Relaxed structures from a DFT study of these cases:
- C on O's site with added H near the interface of amorphous SiO2 on amorphous InGaZnO4
- C on O's site near the interface of amorphous SiO2 on amorphous InGaZnO4

They can include metastable forms and reference structures, such as a clean host or a free molecule. Learned potentials proposed many of the starting structures, and made any amorphous part.

A periodic cell (CGa20In20O149Si35Zn20, charge +5, net moment 1 μB), relaxed in r2SCAN:
245
Lattice="11 0 0 0 11 0 0 0 26.3236" pbc="T T T"
O 6.767 1.546 0.143
O 7.464 9.377 0.098
Si 9.121 9.807 0.181
O 4.618 10.055 0.159
O 4.649 3.208 0.403
Zn 0.463 5.628 0.439
Ga 6.314 10.845 0.538
In 5.087 5.221 0.642
O 1.685 7.279 0.601
Zn 8.736 1.975 0.681
O 2.054 2.346 0.686
O 1.98 10.219 0.739
O 9.583 5.863 0.882
O 10.146 8.793 0.95
O 8.994 0.123 1.146
Ga 1.038 8.672 1.824
Zn 2.421 3.748 1.987
In 1.784 0.851 2.144
In 9.169 7.333 2.126
O 8.824 3.147 2.208
O 0.765 4.672 2.219
Zn 4.408 9.47 2.155
O 6.171 10.512 2.338
O 7.277 6.007 2.448
C 6.177 6.538 2.427
O 3.961 4.989 2.457
O 2.877 8.408 2.771
Ga 10.455 3.509 2.922
Zn 8.129 10.613 2.896
O 0.066 7.42 3.143
O 5.575 7.371 3.111
O 0.809 10.106 3.124
O 0.261 1.856 3.154
O 5.836 2.387 3.213
O 3.497 10.971 3.156
Zn 3.328 6.66 3.334
O 8.469 8.812 3.406
Zn 7.711 2.579 3.633
O 2.934 2.719 3.655
Ga 4.579 3.6 3.68
In 5.324 0.545 4.099
Zn 0.634 5.735 4.103
Ga 2.364 9.829 4.163
O 8.452 0.823 4.361
O 10.211 4.404 4.571
In 10.667 0.576 4.707
Zn 6.964 8.308 4.753
O 2.417 6.02 4.872
In 9.981 8.185 4.874
O 8.268 6.922 5.046
O 5.721 9.699 4.956
O 1.817 0.406 5.332
O 4.824 4.448 5.303
Ga 2.687 2.029 5.425
O 7.367 3.172 5.525
O 2.837 8.855 5.63
In 8.26 5.04 5.735
O 4.472 1.584 5.769
O 10.729 9.801 5.792
O 0.16 6.85 6.046
O 1.947 3.532 6.334
Ga 3.279 4.937 6.286
O 10.276 1.8 6.385
Zn 10.918 3.64 6.412
Ga 1.921 7.419 6.417
Zn 4.744 8.903 6.43
In 8.173 1.36 6.532
Ga 5.729 3.462 6.71
O 6.268 7.86 7.085
O 9.577 4.849 7.332
In 1.998 10.386 7.294
O 8.245 10.43 7.291
O 3.143 6.398 7.366
O 6.792 4.877 7.514
O 6.228 1.75 7.572
Ga 4.551 0.908 7.729
Ga 10.295 6.571 7.721
Zn 10.108 9.774 7.672
O 2.745 1.357 7.789
O 4.139 3.85 7.817
O 4.141 10.104 7.783
O 9.226 8.022 7.992
O 1.473 8.463 7.971
Ga 7.531 8.878 7.97
Ga 2.415 3.044 8.404
O 8.588 2.261 8.499
Zn 5.773 6.648 8.544
O 0.387 10.91 8.545
Zn 10.449 1.596 8.567
Ga 8.005 4.047 8.727
O 0.569 3.212 8.779
O 0.571 6.003 8.873
In 2.357 7.045 9.4
Ga 6.769 1.527 9.478
O 4.366 7.711 9.539
O 4.986 0.797 9.669
O 6.926 9.229 9.666
Ga 10.824 4.576 9.816
O 6.616 3.366 9.883
Zn 4.822 4.105 9.894
O 9.004 5.029 9.927
In 4.808 9.667 9.985
O 3.108 3.041 10.17
Zn 0.914 9.813 10.242
O 6.323 6.18 10.419
O 3.545 5.561 10.551
O 2.85 10.233 10.834
O 7.63 0.783 10.885
O 10.275 10.58 10.883
O 1.382 8.084 11.044
In 8.373 9.769 11.107
In 3.143 1.233 11.154
Ga 7.967 5.931 11.267
O 9.753 2.668 11.432
O 0.569 5.023 11.419
Ga 4.798 6.764 11.371
Zn 2.391 4.305 11.537
O 8.965 7.419 11.669
Ga 10.574 1.076 11.978
O 1.278 1.783 12.036
In 7.72 2.659 11.951
O 4.808 8.591 12.04
O 5.635 2.523 12.284
In 0.168 7 12.382
O 7.577 4.692 12.568
Zn 10.536 3.961 12.713
In 2.721 9.017 12.835
O 7.627 9.571 13.011
O 4.588 5.801 13.067
O 3.577 1.178 13.189
O 2.212 6.943 13.352
O 9.898 0.156 13.472
O 2.491 4.242 13.462
Si 5.116 1.603 13.559
Zn 8.542 7.937 13.63
Ga 5.777 9.256 13.599
O 5.926 0.199 13.673
O 10.171 5.636 13.658
O 10.433 8.495 13.69
O 1.357 10.285 13.737
Si 3.133 5.703 13.897
In 5.977 4.325 13.955
Zn 7.88 0.247 14.092
In 1.897 2.167 14.106
O 8.201 2.184 14.077
O 10.829 2.758 14.173
Si 10.837 9.988 14.177
O 6.594 7.719 14.335
O 4.076 9.257 14.534
O 5.191 2.617 14.782
Si 9.452 2.649 15.046
Si 9.744 5.576 15.229
O 8.636 6.772 15.444
O 3.443 5.731 15.471
O 9.091 4.141 15.568
O 6.389 5.344 15.612
Si 6.973 6.805 15.639
O 10.385 10.112 15.742
O 2.054 2.144 16.076
O 0.051 5.821 16.118
Si 4.02 9.75 16.112
O 9.716 1.635 16.267
O 5.39 10.594 16.284
O 7.895 10.853 16.408
O 2.738 10.638 16.48
Si 9.513 0.085 16.693
O 4.369 3.76 16.988
Si 3.582 5.148 16.99
O 6.571 7.556 16.997
O 4.109 8.51 17.131
Si 2.448 1.085 17.201
Si 6.503 0.213 17.257
O 6.295 1.807 17.418
O 2.084 4.994 17.592
Si 0.588 5.594 17.617
Si 4.954 2.597 17.919
O 4.455 6.121 17.948
Si 5.189 7.542 17.851
O 3.777 1.491 18.061
O 9.878 10.828 18.23
O 1.25 0.941 18.276
O 0.597 7.057 18.311
O 10.586 4.616 18.44
O 6.48 10.519 18.722
Si 10.887 0.774 19.096
O 10.045 2.145 19.293
O 5.364 3.287 19.342
O 5.669 8.054 19.313
Si 10.378 3.653 19.714
O 2.616 8.068 19.716
Si 1.116 7.446 19.771
Si 5.859 9.565 19.865
O 3.177 4.418 20.354
O 4.367 9.97 20.382
O 0.225 0.147 20.545
O 0.143 8.527 20.476
O 0.737 3.55 20.586
Si 4.726 4.06 20.58
O 9.2 4.246 20.7
O 1.155 6.129 20.712
Si 3.332 8.862 20.932
Si 1.759 4.683 21.047
O 5.446 5.487 20.962
O 6.761 9.568 21.212
Si 0.601 9.812 21.35
O 2.172 9.648 21.747
O 4.845 3.131 21.909
O 4.062 7.721 21.887
Si 8.817 3.989 22.23
Si 5.02 6.457 22.167
O 6.093 0.888 22.284
O 7.451 3.173 22.41
Si 6.728 10.443 22.574
Si 6.046 2.427 22.702
O 1.912 4.627 22.664
O 6.399 7.073 22.824
O 10.822 9.828 22.762
O 10.052 3.29 23.008
O 8.285 10.675 22.978
O 8.572 5.41 23.11
O 8.859 8.11 23.208
O 4.355 5.531 23.377
Si 7.896 6.852 23.412
Si 9.411 9.641 23.449
Si 2.925 4.896 23.849
O 5.923 9.8 23.842
O 5.719 2.551 24.291
Si 10.555 3.216 24.538
O 0.752 2.148 24.738
O 2.975 3.526 24.744
O 2.368 6.083 24.849
O 7.547 6.789 25.038
O 2.857 8.856 25.041
O 9.666 9.97 25.026
O 2.976 0.74 25.133
O 10.868 4.715 25.13
In 6 8.266 25.097
Si 2.245 2.208 25.371
O 9.201 2.869 25.414
In 8.671 4.989 25.625
Si 2.798 7.367 25.711
Si 5.948 2.826 25.839
Si 3.066 10.281 25.838
O 6.782 4.253 26.091
O 4.433 7.1 26.134

A periodic cell (CGa20In20O149Si35Zn20, charge +6), relaxed in r2SCAN:
245
Lattice="11 0 0 0 11 0 0 0 26.3236" pbc="T T T"
O 7.455 9.424 0.083
O 6.691 1.623 0.22
Si 9.116 9.832 0.188
O 4.634 10.067 0.156
Zn 0.498 5.609 0.373
O 4.657 3.446 0.465
O 2.091 2.281 0.604
O 1.705 7.27 0.638
Ga 6.314 10.895 0.552
Zn 8.698 1.994 0.684
O 2.002 10.194 0.746
O 9.6 5.853 0.796
In 5.415 5.377 0.943
O 10.127 8.807 0.961
O 8.959 0.135 1.169
Zn 2.587 3.786 1.719
Ga 1.036 8.67 1.798
In 1.802 0.869 2.132
O 0.847 4.62 2.124
In 9.149 7.282 2.067
O 8.851 3.152 2.215
Zn 4.415 9.502 2.155
O 6.16 10.515 2.344
O 3.926 5.015 2.504
C 6.436 6.248 2.771
O 2.964 8.409 2.828
Ga 10.51 3.518 2.854
Zn 8.099 10.537 2.927
O 0.258 1.846 3.135
O 7.596 5.861 3.114
O 0.069 7.4 3.085
O 0.815 10.076 3.129
O 3.486 10.997 3.175
O 5.817 2.398 3.275
O 8.436 8.71 3.4
Zn 3.578 6.709 3.454
O 5.727 6.981 3.546
Zn 7.696 2.615 3.606
O 2.905 2.711 3.554
Ga 4.533 3.624 3.646
Zn 0.802 5.74 3.894
In 5.322 0.545 4.122
Ga 2.377 9.815 4.146
O 8.402 0.834 4.354
O 10.297 4.492 4.493
In 10.638 0.611 4.688
Zn 6.959 8.221 4.825
In 10.054 8.23 4.793
O 2.431 6.089 4.891
O 5.735 9.691 4.928
O 1.762 0.446 5.343
Ga 2.647 2.055 5.28
O 4.754 4.417 5.312
O 7.4 3.312 5.508
In 8.373 5.152 5.478
O 8.414 7.166 5.58
O 2.787 8.919 5.687
O 4.358 1.518 5.788
O 10.634 9.868 5.803
O 0.161 6.965 6.103
O 10.235 1.889 6.344
O 1.941 3.502 6.312
Zn 10.908 3.732 6.347
Ga 3.221 4.957 6.266
Zn 4.731 8.975 6.396
In 8.133 1.418 6.476
Ga 1.895 7.472 6.471
Ga 5.748 3.58 6.699
O 6.2 7.917 7.12
O 9.501 4.908 7.284
In 1.988 10.467 7.282
O 3.062 6.383 7.404
O 8.145 10.541 7.398
O 6.206 1.851 7.514
O 6.699 4.963 7.591
Ga 4.544 0.968 7.701
Ga 10.159 6.676 7.669
Zn 10.015 9.865 7.654
O 4.109 3.879 7.833
O 4.159 10.152 7.777
Ga 7.501 8.901 7.961
O 2.742 1.323 8.053
O 1.526 8.578 8.09
O 9.212 8.143 8.238
Zn 10.453 1.694 8.441
Ga 2.411 3.08 8.375
O 8.563 2.3 8.477
Zn 5.757 6.617 8.507
O 0.324 10.982 8.523
Ga 8.001 4.11 8.645
O 0.569 3.299 8.74
O 0.462 6.148 8.864
Ga 6.842 1.534 9.411
In 2.345 7.028 9.395
O 4.363 7.692 9.542
O 5.065 0.81 9.659
Ga 10.812 4.673 9.736
O 6.888 9.21 9.683
Zn 4.831 4.115 9.819
O 6.642 3.359 9.909
O 8.982 5 9.941
In 4.793 9.671 9.889
Zn 0.911 9.702 10.043
O 3.108 3.075 10.181
O 6.307 6.171 10.437
O 3.521 5.572 10.546
O 2.83 10.191 10.758
O 7.697 0.787 10.878
O 10.313 10.417 10.902
In 3.095 1.196 10.97
In 8.382 9.675 11.036
O 1.382 8.071 11.075
Ga 7.951 5.933 11.243
Ga 4.778 6.78 11.335
O 9.797 2.606 11.444
O 0.539 5.013 11.388
Zn 2.385 4.318 11.507
O 8.941 7.414 11.706
Ga 10.577 0.969 11.893
In 7.76 2.715 11.865
O 1.264 1.7 11.982
O 4.778 8.589 12.04
O 5.709 2.585 12.387
In 0.156 6.984 12.378
O 7.617 4.704 12.581
Zn 10.586 3.914 12.68
In 2.688 9.011 12.759
O 3.594 1.134 13.038
O 7.605 9.555 12.99
O 4.557 5.789 13.052
O 9.879 0.125 13.444
O 2.453 4.22 13.436
O 2.184 6.931 13.365
Si 5.08 1.568 13.531
Zn 8.521 7.942 13.649
Ga 5.729 9.235 13.575
O 5.931 0.191 13.668
O 10.225 5.575 13.656
O 10.405 8.47 13.711
O 1.336 10.27 13.74
Zn 7.896 0.263 13.938
In 5.944 4.321 13.864
Si 3.101 5.681 13.883
In 1.905 2.106 13.996
O 8.188 2.172 14.05
O 10.829 2.737 14.166
Si 10.817 9.967 14.184
O 6.596 7.708 14.319
O 4.051 9.26 14.517
O 5.033 2.628 14.738
Si 9.439 2.624 15.03
Si 9.757 5.534 15.216
O 8.627 6.731 15.385
O 9.073 4.113 15.55
O 6.373 5.303 15.544
O 3.432 5.689 15.455
Si 6.968 6.761 15.615
O 10.361 10.105 15.739
O 2.138 2.087 15.972
O 0.024 5.79 16.145
Si 4.012 9.727 16.103
O 9.701 1.616 16.249
O 5.36 10.606 16.263
O 7.874 10.832 16.418
O 2.713 10.589 16.497
Si 9.482 0.071 16.696
O 4.409 3.761 16.988
Si 3.563 5.127 16.979
O 6.568 7.483 16.983
O 4.13 8.484 17.108
Si 6.484 0.2 17.248
Si 2.442 1.056 17.168
O 6.278 1.799 17.396
O 2.07 4.937 17.57
Si 0.579 5.565 17.643
Si 4.953 2.581 17.937
O 4.428 6.106 17.939
Si 5.191 7.516 17.858
O 3.752 1.491 18.027
O 1.194 1.018 18.181
O 9.868 10.831 18.229
O 0.618 7.035 18.31
O 10.587 4.596 18.48
O 6.437 10.515 18.708
Si 10.876 0.786 19.085
O 10.036 2.144 19.322
O 5.684 8.048 19.3
O 5.325 3.238 19.37
O 2.615 8.051 19.721
Si 10.354 3.655 19.772
Si 1.114 7.433 19.781
Si 5.846 9.564 19.873
O 3.125 4.347 20.353
O 4.346 9.946 20.376
O 0.319 0.138 20.486
O 0.138 8.524 20.465
Si 4.676 4.019 20.61
O 0.691 3.555 20.673
O 9.148 4.242 20.718
O 1.143 6.115 20.712
O 5.387 5.453 20.936
Si 3.328 8.831 20.953
Si 1.743 4.679 21.1
O 6.758 9.613 21.202
Si 0.604 9.805 21.345
O 2.163 9.61 21.768
O 4.803 3.106 21.943
O 4.069 7.694 21.884
Si 5.037 6.433 22.163
Si 8.783 3.984 22.258
O 6.062 0.892 22.366
O 7.398 3.204 22.448
Si 6.695 10.434 22.603
O 1.946 4.695 22.705
O 6.453 7.041 22.704
O 10.782 9.886 22.723
Si 6.008 2.435 22.771
O 10.018 3.25 22.995
O 8.244 10.665 23.027
O 8.594 5.409 23.157
O 8.886 8.11 23.207
O 4.397 5.527 23.396
Si 7.89 6.872 23.405
Si 9.4 9.65 23.463
O 5.872 9.719 23.808
Si 2.989 4.854 23.895
O 5.683 2.598 24.354
Si 10.561 3.155 24.515
O 0.749 2.074 24.665
O 3.009 3.412 24.666
O 2.472 5.973 24.993
O 7.511 6.815 25.017
O 9.685 9.98 25.035
O 2.962 0.648 25.061
O 10.907 4.655 25.086
O 2.905 8.776 25.074
In 5.982 8.29 25.179
Si 2.244 2.119 25.286
O 9.223 2.822 25.405
In 8.712 4.975 25.524
Si 2.88 7.307 25.804
Si 3.078 10.227 25.828
Si 5.913 2.934 25.897
O 6.868 4.27 26.114
O 4.501 7.116 26.264

A periodic cell (CGa20In20O149Si35Zn20, charge +4), relaxed in r2SCAN:
245
Lattice="11 0 0 0 11 0 0 0 26.3236" pbc="T T T"
O 7.47 9.407 0.1
O 6.737 1.594 0.178
Si 9.127 9.834 0.196
O 4.658 10.057 0.153
O 4.687 3.367 0.436
Zn 0.482 5.634 0.395
O 1.691 7.287 0.606
Ga 6.336 10.885 0.568
Zn 8.718 2.008 0.694
O 2.087 2.33 0.652
O 9.595 5.933 0.739
O 2.022 10.233 0.76
In 5.329 5.322 0.865
O 10.15 8.828 0.968
O 8.965 0.145 1.161
Ga 1.058 8.672 1.826
Zn 2.459 3.799 1.862
In 9.163 7.31 2.08
In 1.825 0.888 2.175
O 8.819 3.174 2.217
O 0.758 4.66 2.173
Zn 4.433 9.469 2.173
O 6.179 10.503 2.351
O 3.895 4.971 2.493
C 6.343 6.343 2.577
O 2.926 8.401 2.796
Ga 10.462 3.517 2.913
O 7.522 6.019 2.876
Zn 8.131 10.575 2.928
O 0.23 1.844 3.13
O 0.063 7.412 3.111
O 0.829 10.097 3.129
O 5.811 2.383 3.237
O 3.515 10.972 3.17
Zn 3.528 6.686 3.417
O 5.652 7.108 3.351
O 8.465 8.763 3.405
Zn 7.687 2.61 3.623
O 2.886 2.676 3.603
Ga 4.523 3.591 3.651
Zn 0.714 5.75 4.02
In 5.338 0.537 4.125
Ga 2.384 9.819 4.157
O 8.423 0.839 4.359
O 10.238 4.463 4.544
In 10.659 0.59 4.702
Zn 6.929 8.217 4.705
In 10.011 8.208 4.841
O 2.435 6.066 4.881
O 5.722 9.679 4.932
O 1.797 0.416 5.329
O 4.776 4.412 5.299
Ga 2.666 2.037 5.381
O 8.333 7.1 5.441
O 7.38 3.24 5.51
In 8.279 5.11 5.656
O 2.824 8.88 5.656
O 4.427 1.556 5.773
O 10.695 9.832 5.804
O 0.166 6.898 6.069
O 1.936 3.53 6.313
Ga 3.251 4.947 6.277
O 10.262 1.844 6.361
Zn 10.904 3.69 6.386
Ga 1.916 7.439 6.443
Zn 4.747 8.936 6.418
In 8.16 1.385 6.51
Ga 5.73 3.511 6.704
O 6.212 7.878 7.131
O 9.546 4.882 7.317
In 1.986 10.413 7.289
O 8.205 10.467 7.321
O 3.11 6.385 7.392
O 6.218 1.79 7.538
O 6.763 4.916 7.516
Ga 4.538 0.937 7.713
Ga 10.239 6.626 7.702
Zn 10.069 9.813 7.678
O 2.728 1.358 7.843
O 4.125 3.86 7.825
O 4.14 10.128 7.779
O 1.495 8.503 8.011
Ga 7.52 8.875 7.955
O 9.23 8.081 8.154
Ga 2.409 3.062 8.396
Zn 10.449 1.639 8.521
O 8.578 2.284 8.477
Zn 5.754 6.639 8.549
O 0.364 10.946 8.535
Ga 8 4.077 8.687
O 0.564 3.254 8.76
O 0.524 6.062 8.867
Ga 6.781 1.54 9.444
In 2.341 7.042 9.407
O 4.347 7.708 9.557
O 4.996 0.817 9.651
O 6.9 9.228 9.659
Ga 10.813 4.621 9.787
O 6.618 3.376 9.87
Zn 4.816 4.105 9.88
O 8.988 5.022 9.928
In 4.797 9.676 9.944
O 3.095 3.049 10.173
Zn 0.906 9.79 10.188
O 6.31 6.181 10.431
O 3.532 5.56 10.554
O 2.84 10.23 10.803
O 7.635 0.787 10.857
O 10.276 10.533 10.892
In 3.124 1.227 11.115
O 1.38 8.087 11.063
In 8.358 9.757 11.066
Ga 7.956 5.926 11.262
O 9.749 2.648 11.429
O 0.555 5.026 11.405
Ga 4.781 6.773 11.364
Zn 2.378 4.307 11.532
O 8.961 7.405 11.68
In 7.716 2.666 11.918
Ga 10.562 1.048 11.952
O 1.263 1.761 12.022
O 4.79 8.595 12.038
O 5.641 2.539 12.289
In 0.151 6.996 12.382
O 7.58 4.689 12.57
Zn 10.533 3.946 12.694
In 2.704 9.01 12.806
O 7.61 9.57 12.977
O 4.574 5.8 13.067
O 3.572 1.178 13.152
O 2.196 6.936 13.359
O 9.894 0.152 13.471
Si 5.103 1.604 13.545
O 2.478 4.233 13.456
Zn 8.527 7.947 13.619
Ga 5.76 9.26 13.581
O 5.915 0.201 13.663
O 10.182 5.617 13.663
O 10.422 8.488 13.703
O 1.352 10.277 13.737
In 5.963 4.313 13.933
Si 3.118 5.695 13.893
Zn 7.878 0.247 14.039
In 1.885 2.149 14.081
O 8.191 2.18 14.06
O 10.822 2.758 14.173
Si 10.832 9.984 14.176
O 6.587 7.739 14.341
O 4.058 9.254 14.52
O 5.156 2.613 14.774
Si 9.439 2.643 15.032
Si 9.732 5.563 15.224
O 8.623 6.76 15.429
O 3.424 5.716 15.47
O 9.07 4.131 15.561
O 6.367 5.344 15.588
Si 6.961 6.8 15.626
O 10.386 10.115 15.743
O 2.051 2.12 16.051
O 0.021 5.804 16.139
Si 4.007 9.736 16.097
O 9.697 1.634 16.261
O 5.374 10.585 16.265
O 7.886 10.838 16.398
O 2.719 10.611 16.48
Si 9.499 0.085 16.685
O 4.356 3.753 16.998
Si 3.567 5.139 16.989
O 6.569 7.533 16.999
O 4.109 8.496 17.113
Si 6.491 0.203 17.233
Si 2.434 1.067 17.184
O 6.284 1.798 17.389
O 2.069 4.984 17.593
Si 0.573 5.584 17.633
Si 5.183 7.532 17.845
Si 4.942 2.574 17.907
O 4.439 6.115 17.946
O 3.767 1.466 18.04
O 9.862 10.834 18.226
O 1.235 0.946 18.261
O 0.588 7.052 18.316
O 10.584 4.61 18.477
O 6.462 10.517 18.7
Si 10.88 0.769 19.094
O 10.043 2.14 19.317
O 5.356 3.227 19.345
O 5.661 8.056 19.305
O 2.612 8.083 19.701
Si 10.36 3.649 19.751
Si 1.124 7.438 19.772
Si 5.855 9.569 19.854
O 3.14 4.301 20.325
O 4.366 9.971 20.383
O 0.233 0.122 20.529
O 0.145 8.5 20.497
Si 4.698 4.003 20.572
O 0.696 3.551 20.656
O 9.167 4.24 20.721
O 1.196 6.112 20.694
O 5.376 5.453 20.903
Si 3.336 8.854 20.93
Si 1.765 4.661 21.065
O 6.778 9.599 21.182
Si 0.601 9.797 21.357
O 2.174 9.635 21.75
O 4.84 3.106 21.919
O 4.068 7.704 21.862
Si 5.038 6.44 22.124
O 6.094 0.879 22.335
Si 8.809 3.981 22.26
O 7.434 3.185 22.453
O 6.469 7.033 22.64
Si 6.726 10.421 22.577
Si 6.034 2.421 22.742
O 1.966 4.662 22.673
O 10.821 9.835 22.766
O 10.048 3.263 23.008
O 8.28 10.655 22.991
O 8.598 5.405 23.161
O 8.886 8.098 23.222
O 4.406 5.54 23.371
Si 7.875 6.866 23.391
Si 9.415 9.634 23.466
O 5.917 9.711 23.795
Si 2.986 4.892 23.867
O 5.692 2.561 24.324
Si 10.591 3.175 24.53
O 0.789 2.103 24.691
O 3.012 3.487 24.707
O 2.433 6.059 24.891
O 7.463 6.805 24.991
O 9.675 9.985 25.037
O 3.011 0.715 25.115
O 10.929 4.673 25.096
O 2.887 8.84 25.065
In 5.973 8.301 25.191
Si 2.275 2.18 25.339
O 9.253 2.833 25.416
In 8.71 4.985 25.521
Si 2.848 7.351 25.756
Si 3.094 10.27 25.849
Si 5.946 2.898 25.862
O 6.871 4.252 26.068
O 4.46 7.12 26.211

A periodic cell (CGa20In20O149Si35Zn20, charge +6), relaxed in r2SCAN:
245
Lattice="11 0 0 0 11 0 0 0 26.3236" pbc="T T T"
O 4.572 10.104 0
In 5.507 5.6 0.19
Si 9.046 9.802 0.182
O 6.575 1.624 0.303
O 4.599 3.641 0.41
Zn 0.473 5.584 0.427
O 2.089 2.212 0.487
O 1.572 7.337 0.523
O 1.974 10.204 0.605
Ga 6.275 10.871 0.556
Zn 8.676 1.964 0.666
O 9.543 5.815 0.892
O 9.954 8.724 0.99
O 8.87 0.109 1.161
Zn 2.853 3.66 1.584
Ga 0.91 8.58 1.829
O 6.755 6.621 1.866
Zn 4.205 9.55 1.941
In 1.712 0.782 1.96
O 1.071 4.565 2.021
O 9.099 3.019 2.205
In 8.958 7.227 2.193
O 4.734 5.835 2.267
O 6.084 10.335 2.293
C 5.719 6.577 2.638
O 2.814 8.468 2.71
Ga 10.738 3.486 2.847
Zn 8.091 10.569 2.92
O 0.751 10.108 3.049
O 3.44 0.046 3.079
O 0.026 7.349 3.072
O 6.063 2.23 3.168
O 0.646 1.914 3.366
O 3.177 3.047 3.385
O 8.503 8.825 3.477
Zn 7.915 2.562 3.617
O 5.57 7.282 3.692
Zn 3.541 7.111 3.845
Zn 0.838 5.708 3.874
In 5.348 0.415 4.043
Ga 4.867 3.228 4.089
Ga 2.335 9.872 4.117
O 8.563 0.778 4.345
O 10.402 4.433 4.423
In 10.697 0.534 4.707
O 8.346 6.752 4.749
O 2.477 5.967 4.83
In 10.037 8.108 4.85
Zn 7.024 8.257 4.771
Ga 2.542 2.107 4.962
O 5.948 9.809 5.134
O 1.884 0.375 5.329
O 4.38 1.794 5.368
O 4.962 4.531 5.375
O 2.971 8.726 5.449
O 7.45 3.174 5.471
In 8.275 5.027 5.747
O 10.757 9.758 5.771
O 1.939 3.464 6.092
O 0.232 6.863 6.058
Zn 10.979 3.669 6.215
Ga 3.246 4.881 6.238
O 10.29 1.821 6.346
Zn 4.835 8.896 6.436
In 8.161 1.35 6.472
Ga 1.953 7.467 6.453
Ga 5.701 3.557 6.869
O 6.345 7.806 7.078
O 9.656 4.816 7.285
In 2.072 10.484 7.33
O 6.172 1.8 7.438
O 3.102 6.355 7.351
O 8.242 10.512 7.471
O 6.863 4.878 7.587
Zn 10.13 9.804 7.645
Ga 10.339 6.549 7.69
O 4.179 10.089 7.75
O 4.049 3.891 7.762
O 9.259 8.017 7.84
Ga 4.653 0.861 7.918
O 2.889 1.338 7.993
O 1.598 8.54 7.987
Ga 7.57 8.865 7.984
Zn 10.554 1.671 8.422
O 8.613 2.209 8.465
Ga 2.562 3.045 8.534
O 0.409 10.943 8.523
Zn 5.833 6.573 8.588
O 0.711 3.234 8.825
Ga 8.057 4.004 8.774
O 0.573 6.07 8.919
In 2.435 6.991 9.401
Ga 7.037 1.399 9.473
O 4.437 7.653 9.541
O 5.297 0.647 9.669
O 7.007 9.074 9.719
Ga 10.884 4.594 9.814
O 6.748 3.233 9.924
O 9.052 5.032 9.925
In 4.903 9.591 10.052
Zn 0.954 9.724 10.178
O 3.231 2.97 10.313
O 6.325 6.043 10.492
Zn 5.023 3.848 10.593
O 3.565 5.518 10.637
O 2.911 10.188 10.803
O 10.34 10.457 10.897
O 7.795 0.705 10.975
O 1.443 8.038 11.066
In 2.963 1.157 11.233
In 8.44 9.646 11.17
Ga 7.999 5.893 11.302
O 9.744 2.659 11.422
O 0.574 5.008 11.45
Ga 4.813 6.708 11.421
Zn 2.385 4.295 11.591
O 8.967 7.399 11.709
Ga 10.506 1.021 11.918
In 7.73 2.611 11.991
O 1.187 1.776 12.089
O 4.822 8.534 12.066
O 5.572 2.586 12.201
In 0.189 6.98 12.417
O 7.595 4.651 12.606
Zn 10.514 3.939 12.715
In 2.708 8.958 12.849
O 4.612 5.743 13.131
O 7.612 9.529 13.066
O 3.528 1.25 13.226
O 2.225 6.902 13.39
O 9.875 0.139 13.453
O 5.896 0.233 13.532
Si 5.085 1.644 13.506
O 2.476 4.213 13.515
Ga 5.764 9.252 13.627
O 10.137 5.631 13.67
Zn 8.542 7.917 13.707
O 10.434 8.485 13.71
O 1.353 10.268 13.724
Si 3.142 5.662 13.946
Zn 7.849 0.224 14.089
O 8.169 2.157 14.091
In 6.069 4.37 14.081
In 1.832 2.179 14.17
O 10.788 2.792 14.219
Si 10.829 9.992 14.175
O 6.562 7.73 14.43
O 4.05 9.271 14.526
O 5.263 2.626 14.742
Si 9.405 2.654 15.067
Si 9.713 5.558 15.242
O 3.434 5.709 15.518
O 8.633 6.781 15.487
O 8.991 4.146 15.553
O 6.381 5.379 15.748
Si 6.971 6.841 15.738
O 10.371 10.145 15.74
O 2.003 2.127 16.135
O 0.028 5.729 16.128
Si 3.995 9.764 16.109
O 5.359 10.64 16.204
O 9.671 1.655 16.294
O 7.864 10.853 16.393
O 2.701 10.621 16.512
Si 9.48 0.098 16.7
O 4.357 3.747 17.036
Si 3.558 5.132 17.039
O 6.587 7.577 17.107
O 4.133 8.529 17.125
Si 6.458 0.218 17.224
Si 2.401 1.06 17.253
O 6.264 1.808 17.429
O 2.055 4.955 17.625
Si 0.564 5.573 17.638
Si 5.164 7.55 17.9
Si 4.92 2.569 17.965
O 4.414 6.133 17.984
O 3.746 1.459 18.091
O 0.614 7.076 18.239
O 9.824 10.859 18.244
O 1.211 0.927 18.344
O 10.539 4.662 18.514
O 6.371 10.493 18.665
Si 10.822 0.796 19.138
O 9.995 2.182 19.334
O 5.314 3.216 19.413
O 5.589 8.062 19.38
Si 1.109 7.486 19.703
O 2.596 8.141 19.691
Si 10.277 3.696 19.78
Si 5.807 9.59 19.872
O 3.059 4.284 20.306
O 0.095 8.537 20.39
O 4.345 9.993 20.482
O 0.107 0.153 20.596
Si 4.609 4.005 20.604
O 1.167 6.164 20.633
O 0.593 3.615 20.714
O 9.057 4.287 20.744
O 5.273 5.462 20.95
Si 1.699 4.713 21.038
Si 3.269 8.887 20.964
O 6.81 9.681 21.141
Si 0.497 9.784 21.339
O 2.07 9.645 21.757
O 3.955 7.707 21.916
O 4.707 3.148 21.991
Si 4.945 6.462 22.154
O 6.137 0.997 22.257
Si 8.7 4.045 22.284
O 7.287 3.342 22.54
Si 6.677 10.51 22.519
O 1.922 4.769 22.646
O 6.377 7.079 22.671
O 10.673 9.679 22.727
Si 5.935 2.484 22.78
O 9.937 3.294 22.992
O 8.183 10.638 23.115
O 8.519 5.441 23.291
O 4.377 5.56 23.453
Si 7.701 6.839 23.538
O 8.692 8.093 23.559
Si 9.332 9.617 23.555
O 5.685 9.86 23.632
Si 2.93 4.884 23.852
O 5.578 2.515 24.382
Si 10.515 3.129 24.485
O 0.704 2.05 24.559
O 2.948 3.437 24.611
O 2.922 0.663 24.87
O 2.771 8.826 24.904
O 2.385 5.988 24.952
In 5.83 8.496 25.025
O 10.879 4.607 25.12
O 7.089 6.715 25.103
O 9.725 10.042 25.084
Si 2.197 2.109 25.164
O 9.196 2.759 25.384
In 8.762 4.917 25.579
Si 2.725 7.382 25.68
Si 2.999 10.261 25.658
Si 5.832 2.894 25.911
O 6.899 4.153 26.048
O 4.37 7.285 26.095
O 7.388 9.471 26.259
